formula & symmetry & case & theory & result \\
\hline
ordered Ba$_{0.5}$Sr$_{0.5}$Ga$_{1.5}$Al$_{0.5}$ & P3m1, trigonal & - & PBEsol & heat of formation -0.42 eV/atom \\
Al$_{3}$P$_{2}$As & C222, orthorhombic & selenium incorporated on the phosphorus sublattice (site 2 of 3), Se doping level: 12.5% & PBEsol & calculated widest gap in the density of states around E$_{F}$ 1.105 eV; calculated E$_{gap}$ (HOMO-LUMO) 0.000 eV \\
Al3GaSb4 & P-43m & - & LAK & enthalpy of mixing ΔH$_{mix}$ from the F$\bar{4}$3m end members GaSb and AlSb 1.794 meV/atom \\
In$_{3}$P$_{2}$As & P3m1, trigonal & (11$\bar{2}$0) slab, thickness t = 6.3 Å & HSE06@PBE & calculated energy gap 1.09 eV \\